Simulation summary

## half-Heusler TiNiSi, -0.8% strain applied along the [111] axis
HSEsol results
calculated band gap: 1.0 eV

## Ba$_{3}$SnTi$_{2}$O$_{9}$ (P4/mmm)
PBEsol+U results
calculated band gap: 2.1 eV

## CdPTe$_{3}$ (C2/m), biaxially strained by +2.4% in the (001) plane
PBEsol+D3(BJ) results
calculated band gap: 0.3 eV

## C (R-3m), +2.4% biaxial strain in the (0001) plane
LDA results
calculated band gap: 0.0 eV
experiment: unstrained C (phase not stated): band gap 5.47 eV (indirect)

## Pb$_{6}$S$_{5}$Se (C2/m)
revTPSS results
calculated band gap: 0.4 eV

## L12-ordered CoPd$_{3}$
PW91 results
calculated band gap: 0.0 eV

## PbZrO$_{3}$ (Pnma)
PBEsol results
calculated band gap: 2.6 eV

## BiFe$_{2}$AlO$_{6}$ (R3), -4.5% biaxial strain in (0001), no Poisson relaxation
PBE results
calculated band gap: 0.5 eV

## 3R-WS$_{2}$ (R3m)
GW (G0W0 from PBE) results
calculated band gap: 1.4 eV
experiment: optical gap 2.07 eV (3R)

## LuNbO$_{4}$ (P-4m2), constrained to the ScNbO$_{4}$ lattice
PBEsol0 results
calculated band gap: 3.7 eV

## RbLiSO (P3m1), on the lattice of KLiSO
LAK results
calculated band gap: 0.9 eV

## SrTiO$_{3}$ (R3m), constrained to the BaTiO$_{3}$ lattice
HSE03 results
calculated band gap: 3.6 eV
experiment: SrTiO3 (perovskite): band gap 3.2 eV (n-type anode, band-gap light photon energy)